diamond cubic Si (Fd-3m) was studied in HSEsol, where its computed smallest direct gap equals 3.303 eV. As measured, it has a smallest direct gap of 3.4 eV (diamond, approximate).

trigonal LiCaGaAs2(11-20) (P3m1) (thickness t = 6.2 Å) was studied in PBEsol, where its mean distance to the nearest neighbour equals 2.548 Å, its distance between the film's outermost nuclei equals 4.658 Å and its shortest distance between two atoms equals 2.359 Å.

A two-dimensional crystal of BiSb3Te4Se2 was studied in PBEsol (remark: doubtful), where its ionization potential equals 5.2 eV.

A Cl-for-S substitution (Cl_S) (site 2 of 3) in 6H-ZnS (1 in every 18 substituted) was studied in PBE, where its computed widest gap near the Fermi level equals 1.741 eV and its computed gap between filled and empty levels equals 0.000 eV. When undoped ZnS (6H, P63mc) is measured, the band gap is 3.84 eV.

Within r2SCAN, monoclinic MnCdV2O7 (C2) (remark: not the ground state) is found to have a volume of 13 Å³/atom.

Within RPBE, GaAl2N3 (Cmc21) (remark: doubtful: it includes the strain energy of another functional's geometry) is found to have a formation energy of -1.1 eV/atom.

hexagonal-diamond Ge(11-20) (P6_3/mmc) (H-terminated 4.1 Å slab) was studied in PBE, where its ionization potential equals 5.4 eV.

Within PET-OMAD-S (machine-learned potential), monoclinic YScIn2Al2N6 (C2) (remark: doubtful: the cell and its end members may not have kept one structure) is found to have an energy of mixing from ScInAlN3 and YInAlN3 in the Imm2 structure of 4.367 meV/atom.

A neutral O vacancy (V_O) (next to 2 Sb) in tetragonal Ba2AlSbO6 (P4/mmm) (simulation box of 30 atoms) was studied in HSE06, where its computed widest gap near the Fermi level equals 0.516 eV and its computed gap between filled and empty levels equals 0.516 eV.

hexagonal ZnAg3(0001) (P6_3/mmc) (thickness t = 6.9 Å) was studied in MACE-MPA-0 (machine-learned potential), where its surface energy equals 0.7 J/m2.

monoclinic AlBN2 (Cm) was studied in HSE06@PBE, where its computed band gap equals 3.7 eV.

monoclinic SiO2 (C2) was studied in PBE, where its computed widest gap near the Fermi level equals 5.793 eV and its computed gap between filled and empty levels equals 5.793 eV. In experiments on SiO2 (phase not stated), the band gap is 9.0 eV (300 K).